DFT results

At the DFT (r2SCAN) level, monoclinic P21/c ZrO$_2$ with 6.25% cation-site Sc doping and 1.56% of O sites vacant for charge compensation (clamped to the polar phase's (111) plane at 0% biaxial strain, in its own lowest orientation, one quasi-random Zr30Sc2O63 cell) (remark: not checked against measurements; the monoclinic phase is strongly distorted) shows an energy relative to the polar Pca21 film of 25.3 meV per formula unit.